Computed values

With r2SCAN, we obtain for Mg14AgGa (Amm2) a Vzz at the Ag nucleus of -1.09 ×10²¹ V/m², an EFG asymmetry parameter η at the Ag site of 0.81, a Vzz at the Ga nucleus of 3.20 ×10²¹ V/m², an EFG asymmetry parameter η at the Ga site of 0.51, an absolute value of the nuclear quadrupole coupling constant of gallium of 13.2 MHz and a highest Ga NQR frequency of 6.91 MHz.
Calculations on Y6SnSe5 (C2/m, No. 12) with r2SCAN+rVV10 yield a band center ε_4p − EF of occupied Se states of -5.14 eV.
With r2SCAN+rVV10, we obtain for Ni2FeSe3 (P21/m, No. 11) a resistivity × MFP, worst axis of 52.0 ×10⁻¹⁶ Ω m² and a current spin polarization of 41 %.
With r2SCAN+rVV10, we obtain for Tl4CdBr6 (P4/mnc, No. 128) a number of 6s electrons per thallium atom in filled states of 1.9, a DOS-weighted average of E − E_VBM over occupied Tl 6s states of -3.52 eV, a number of 6p electrons per thallium atom in filled states of 0.9, a number of 4d electrons per cadmium atom in filled states of 10, a DOS-weighted average of E − E_VBM over occupied Cd 4d states of -7.55 eV and a number of 4p electrons per bromine atom in filled states of 5.4.
With r2SCAN, we obtain for YTa2Ga4 (I4/mmm, No. 139) a CIELAB lightness L* of 74, a CIELAB red-green coordinate a* of 1, a b* of 0.00 and a CIELAB chroma C* of 1.
Calculations on KPbCoBr5 (C2/c, No. 15) with r2SCAN+U+rVV10 yield a Co-projected spin moment magnitude from a calculation with spin-orbit coupling of 2.61 Bohr magnetons.
Calculations on HP-KB3O5 with r2SCAN yield a 44 component of the elastic stiffness tensor in Voigt notation of 52.8 GPa, a 55 component of the elastic stiffness tensor in Voigt notation of 62.6 GPa, a 66 component of the elastic stiffness tensor in Voigt notation of 86.5 GPa, a 15 component of the elastic stiffness tensor in Voigt notation of -57.2 GPa, a 25 component of the elastic stiffness tensor in Voigt notation of -22.9 GPa and a 35 component of the elastic stiffness tensor in Voigt notation of -37.1 GPa.
Calculations on Zr3ZnAl (Cmcm) with r2SCAN yield an average QTAIM atomic volume of Zr of 18.4 Å^3, an average QTAIM atomic volume of Zn of 20.2 Å^3 and an average QTAIM atomic volume of Al of 23.0 Å^3.
Calculations on MgNb2Rh3 (P4/mmm, No. 123) with r2SCAN yield a 11 component of the elastic stiffness tensor in Voigt notation of 232 GPa, a 12 component of the elastic stiffness tensor in Voigt notation of 137 GPa, a 13 component of the elastic stiffness tensor in Voigt notation of 145 GPa, a 33 component of the elastic stiffness tensor in Voigt notation of 245 GPa, a 44 component of the elastic stiffness tensor in Voigt notation of 86.4 GPa and a 66 component of the elastic stiffness tensor in Voigt notation of 56.2 GPa.
With r2SCAN, we obtain for Na4P4O12·4H2O (P-1, No. 2) an elastic shear modulus of 15.1 GPa, a Young's modulus E of 38.7 GPa, a transverse contraction ratio of 0.28, a mass density of 2.18 g cm⁻³, a modulus of hydrostatic compression of 28.5 GPa and a universal elastic anisotropy index of 0.36. Measurements on NaH2PO4 (P21/c) find a density of 2.36 g/cm³.
With r2SCAN, we obtain for TiCu2Au2 (C2/m) an absolute value of the nuclear quadrupole coupling constant of copper of 11.9 MHz and a highest Cu NQR frequency of 6.16 MHz.
With r2SCAN, we obtain for Y3Au4Ga2 (C2/m, No. 12) a 11 component of the elastic stiffness tensor in Voigt notation of 141 GPa, a 12 component of the elastic stiffness tensor in Voigt notation of 88.6 GPa, a 13 component of the elastic stiffness tensor in Voigt notation of 69.6 GPa, a 22 component of the elastic stiffness tensor in Voigt notation of 192 GPa, a 23 component of the elastic stiffness tensor in Voigt notation of 81.8 GPa and a 33 component of the elastic stiffness tensor in Voigt notation of 139 GPa.